First-principles data

formula & symmetry & case & theory & remark & result \\
\hline
dimer-reconstructed Si(100)-(2×1) surface with each dimer atom capped by one F & - & etch step (*Si)SiF3 → *SiF + SiF2(g) (SiF2 leaving; once the site has reacted with 2 F2), A = 1.18 nm² per surface cell & HSE06-D3(BJ)//r2SCAN+rVV10 & r2SCAN+rVV10 missed its lab check on desorption & reaction energy including product desorption 2.40 eV; desorption energy of the volatile product 0.37 eV \\
reaction Ir(MeCp)(cod)* → Ir(cyclo[CCH2CH2CHCHCH2CH2CH])(MeCp)* + H* on Ir(111) & - & cod: 1,5-cyclooctadiene & rev-vdW-DF2 & this method puts whole depositions too far uphill & energy of reaction with all species adsorbed separately -2.64 eV \\
interstitial N at the asymmetric 52.2° grain boundary (3 -4 0)/(2 -11 10) (Σ75) in fcc Cu & - & site ranked 2 of 90 from the most stable by a learned potential, 1.04 solute atoms per nm² & DFT (r2SCAN) & not checked against measurements; may depend on the cell's size & E$_{seg}$ relative to the most stable site in bulk Cu (negative if bound) -0.73 eV \\
amorphous InGaZnO$_{4}$ with 6.9 OH/nm² & - & reaction O-H* + O-ZrCl3* → (O)2ZrCl2* + HCl (later ligand exchange; following O-H* + ZrCl4 → O-ZrCl3* + HCl; the grafted Zr is bonded to one O and one OH of the surface), lateral cell area of 1.16 nm² & r2SCAN+rVV10 & this method missed its lab check on barriers; a higher saddle may lie on the way; a lower path may exist; no saddle was found; one patch of a glass that a learned potential made & activation energy E$_{a}$ 1.53 eV \\
Sr2Pt2Cd & Immm & r2SCAN structure, axes a < b < c & LAK + Boltzmann transport with a constant mean free path & the same calculation in r2SCAN missed its lab check & apparent charge-carrier density from the modulus of the mean Hall constant at 295 K 6.97 ×10²² cm⁻³; Hall mobility at 295 K divided by the mean free path in nm 0.550 cm2/V·s \\
an O vacancy near the interface of amorphous HfO2 on amorphous In3GaZn2O8 & - & 0.5 Å into the amorphous In3GaZn2O8 from interface 1 & DFT (r2SCAN) & one site in one model; one charge is only metastable; the glass itself may hold the carrier; a lower structure may be missing; the same calculation in HSE06 missed its lab check & (+2/+1) charge transition level above the VBM of amorphous In$_{3}$GaZn$_{2}$O$_{8}$ 1.43 eV \\
copper dialuminide & I4/mcm & unsupported (101) film with a thickness of 0.75 nm, made, 12-atomic-layer slab, Al-terminated on both sides, unrelaxed spacing of 0.34 Å to the subsurface Cu layer, ordered H adlayer of 4.3 atoms/nm² on the top surface & RPBE on rescaled r2SCAN geometries & not checked against measurements & adsorption energy per H atom relative to ½ H$_{2}$ (negative = bound, no ZPE) -0.18 eV \\
substitutional nitrogen impurity (N_O) in amorphous In-Ga-Zn-O of composition In:Ga:Zn = 3:2:1 & - & charge -1, as a nitride ion, with N bonded to Ga at 1.89 Å, Zn at 2.00 Å, In at 2.12 Å, In at 2.13 Å & DFT (r2SCAN) & a learned potential made the glass & highest harmonic vibrational frequency of the defect atoms (host fixed) 639 cm⁻¹; Bader charge of that N -1.52 e \\
dissociation of adsorbed Cp into adsorbed cyclo[CCHCHCHCH] and an adsorbed H atom on Ru(10$\bar{1}$5) & - & - & rev-vdW-DF2 & this method missed its lab check & forward barrier E$_{a}$,fwd, referenced to the adsorbed reactant 0.40 eV \\
diamond-cubic germanium & - & pair made of an interstitial O atom and a monovacancy, lowest-energy configuration for each charge state & DFT (r2SCAN) & - & E(-1/-2) - E$_{VBM}$ 0.42 eV; pressure dependence of the (-1/-2) level above E$_{V}$, d(E$_{T}$ − E$_{V}$)/dP 18 meV/GPa; d[E$_{C}$ − ε(-1/-2)]/dP 28 meV/GPa \\
the gas-phase silylation Ru(EtCp)(dmpd) + SiH4 → Ru(EtCp)(SiH3) + Hdmpd & - & Hdmpd: 2,4-dimethyl-1,3-pentadiene, dmpd: 2,4-dimethylpentadienyl & transition-state theory with Eckart tunneling on r2SCAN-D4//ωB97X-D3(BJ) & not checked against measurements; in ωB97M-V at 300 °C it's limited by the products' separation, so only an upper bound & log10 of the high-pressure-limit rate constant (cm³ molecule⁻¹ s⁻¹) at 100 °C -34.9; log10 of the high-pressure-limit rate constant (cm³ molecule⁻¹ s⁻¹) at 200 °C -28.5; log10 of the high-pressure-limit rate constant (cm³ molecule⁻¹ s⁻¹) at 300 °C -24.4; log10 of the high-pressure-limit rate constant (cm³ molecule⁻¹ s⁻¹) at 400 °C -21.5 \\
Ni$_{5}$Ga$_{3}$ & Cmmm & cell chosen so that a < b & DFT (r2SCAN) & not checked against measurements & λ$_{e}$-ph 0.175; a-axis transport EPC constant 0.209; λ$_{tr}$ (∥ b) 0.201; transport EPC constant λ$_{tr}$ (c axis) 0.184; ω$_{log}$ 18.0 meV \\
gaseous MoOClI⁺ & - & doublet, cation of: chloroiodooxomolybdenum & ωB97X-D3(BJ) & - & r(Mo-O) 1.619 angstrom; r(Mo-Cl) 2.175 angstrom; r(Mo-I) 2.480 angstrom; chlorine–molybdenum–iodine angle 114 °; chlorine–molybdenum–oxygen angle 112 °; iodine–molybdenum–oxygen angle 110 ° \\
non-crystalline SiOₓ of composition x = 1.5 (Si$_{44}$O$_{66}$ cell) & - & reaction Si-Si + HF → Si-F + H-Si of one molecule with one Si-Si bond, single reaction site chosen for low E$_{TS}$, 2.33 Å bond, first shell of attacked Si: 2 O and 2 Si, of leaving Si: 2 O and 2 Si, θ at the leaving atom = 101°, 111° and 122° relative to the bond & r2SCAN+rVV10 & the glass is a bond-switching model & ZPE correction to the energy of the reactant complex (relative to the isolated molecule and pristine glass) 0.07 eV; ZPE-corrected minus uncorrected reaction energy (both measured from the free gas and the empty glass) 0.06 eV \\
tetragonal (P42/nmc) HfO$_{2}$ with Zr on 50% of the cation sites, the dopants occupying adjacent cation planes in turn, normal to the b axis of the polar phase & - & Hf$_{16}$Zr$_{16}$O$_{64}$ cell at its equilibrium lattice parameters & DFT (LDA) & - & shortest lattice parameter of the pseudocubic cell 5.017 angstrom; intermediate pseudo-cubic cell parameter 5.017 angstrom; long-axis lattice parameter of the pseudocubic cell 5.107 angstrom \\
gas-phase negative ion formation via e⁻ + IrO$_{3}$ → IrO$_{2}$⁻ + O & - & - & B2GP-PLYP-D3(BJ)//ωB97X-D3(BJ) & not checked against measurements; spin-contaminated & thermochemical onset at 0 K 0.18 eV \\